DFT results

C8H6AgNO2 in P21/c was studied in r2SCAN+rVV10, where its N 2p orbital occupancy per atom equals 3.6, its mean energy of the filled nitrogen 2p states measured from the valence band edge equals -5.11 eV, its H 1s orbital occupancy per atom equals 0.7 and its mean energy of the filled hydrogen 1s states measured from the valence band edge equals -6.14 eV.

LaY$_3$B$_{24}$ in Cmmm was studied in DFT-r2SCAN, where its average QTAIM atomic volume of La equals 19.2 Å³, its average QTAIM atomic volume of Y equals 15.2 Å³ and its average QTAIM atomic volume of B equals 8.8 Å³.

CoTeSe2 in P21/m was studied in r2SCAN+rVV10, where its free-carrier plasma energy without interband screening equals 2.46 eV, its minimum unscreened plasma energy over polarizations equals 1.49 eV, its lowest plasmon excitation energy equals 19.77 eV, its solar absorptivity of the opaque material equals 52 %, its daylight transmission at 10 nm thickness equals 25 % and its width of the photon-energy range with hyperbolic dispersion equals 0.00 eV.

CoPd$_6$Cu$_5$ in Immm was studied in DFT-r2SCAN, where its Co 3d PDOS at E$_F$ (states/eV/Co atom) equals 1.48, its Pd 4d PDOS at E$_F$ (states/eV/Pd atom) equals 0.40 and its Cu 3d PDOS at E$_F$ (states/eV/Cu atom) equals 0.26.

Sc$_5$AsS$_4$ in Immm was studied in DFT-r2SCAN, where its modulus of rigidity (G) equals 60.4 GPa, its E equals 151 GPa, its Poisson ratio equals 0.25, its density equals 3.89 g cm⁻³, its bulk modulus (K) equals 102 GPa and its elastic anisotropy index Aᵁ equals 1.1.

Ho$_3$ScO$_6$ in R$\bar{3}$ was studied in r2SCAN shifted to the HSE06 gap, where its refractive index perpendicular to the c axis at 589 nm equals 1.95 and its real part of the refractive index for E ∥ c at 589 nm equals 1.94.

ErHBr2 in R3m was studied in r2SCAN+rVV10, where its splitting of the top two valence bands equals 0.95 eV.

Within r2SCAN+rVV10, BiPt$_2$Te$_2$ in P6$_3$/mmc is found to have an ε$_2$^inter(0.5 eV) of 61, an ε$_2$^inter(0.75 eV) of 71, an ε$_2$^inter(1 eV) of 65, an ε$_2$^inter(1.25 eV) of 32, an ε$_2$^inter(1.5 eV) of 23 and an ε$_2$^inter(2 eV) of 22.

Tl$_2$ZrI$_4$Cl$_2$ in C2/m was studied in r2SCAN+rVV10 shifted to the HSE06 gap, where its n(0) equals 2.32, its high-frequency dielectric constant equals 5.38, its refractive index at a wavelength of 589 nm equals 2.50, its long-wavelength birefringence equals 0.095, its birefringence at 589 nm equals 0.155 and its lowest photon energy with direct absorption coefficient α$_{dir}$ ≥ 1 μm⁻¹ equals 2.86 eV.

Within r2SCAN+U, Cs$_2$NiPuO$_6$ in P$\bar{3}$m1 is found to have a modulus of the Ni atomic spin moment with SO coupling of 1.60 μ_B and a modulus of the Pu atomic spin moment with SO coupling of 1.28 μ_B.

Na$_2$Pb$_3$ZrS$_6$ in C2/m was studied in DFT-r2SCAN, where its cell volume per atom equals 24 Å³ per atom.

Within r2SCAN shifted to the HSE06 gap, GaPOS$_3$ in P1 is found to have a lowest photon energy with direct absorption coefficient α$_{dir}$ ≥ 1 μm⁻¹ of 4.32 eV, a theoretical optical absorption onset relative to E$_g$ of 0.18 eV, a lowest photon energy with direct absorption coefficient α$_{dir}$ ≥ 10 μm⁻¹ of 4.44 eV, an optical absorption coefficient for vertical transitions at a wavelength of 589 nm of 0.00 per μm and an ideal solar cell efficiency for a 0.5 μm thick absorber with direct absorption only of 0.0 %.